SnTiO₄ in Cmmm by r²SCAN → bulk modulus B 221 GPa
Ru₇Mo in P6̄m2 by r²SCAN → net magnetic moment μ 0.0 Bohr magnetons per atom
ZnAg₂SiTe₄ in I4̄ by HSE → calculated smallest valence-to-conduction band separation at the same k-point 1.56 eV
Ir₃Ni₄ in I4/mmm by r²SCAN (remark: not an altermagnet) → transport spin polarization for the optimal current direction 0.00 %, maximum altermagnetic splitting ΔE_max 0.00 eV, average altermagnetic (AM) splitting of opposite-spin bands 0.000 eV